Calculated properties

Within r2SCAN+rVV10, a free-standing Hf₀.₅Zr₀.₅O₂ slab (parent phase: polar orthorhombic Pca21, orientation: (101), cation layers: 8) (polar axis c, Hf and Zr in alternate planes, with 1 NH3 taken up on each face per 37 Å² cell) (remark: not checked against measurements; it may have no barrier to the lower form; sensitive to the arrangement of H; only metastable) is found to have a vacuum level offset ΔE_vac (positive polar face minus negative polar face) of -1.88 eV.